Calculated properties

CHGNet 0.3.0 (machine-learned potential) gives hexagonal WPt5 intermetallic (P-62m, hexagonal) (at 1.5 GPa) a lowest optical-branch frequency at the BZ center (negative for an imaginary mode) of 61.46 cm⁻¹.